| compound | method | shortest bond from adsorbate C to surface Ta [Å] | shortest bond from adsorbate O to surface Ta [Å] | C-H bond length within the adsorbate [Å] | C-O bond length within the adsorbate [Å] |
|---|---|---|---|---|---|
| HCO adsorbed on the nitrogen-terminated (10-11) face of epsilon-phase TaN | rev-vdW-DF2 | 2.20 | 2.07 | 1.10 | 1.41 |